DFT results

* Hf2NO [R-3m]: DFT (PBEsol) V/N 11.4 Å^3/atom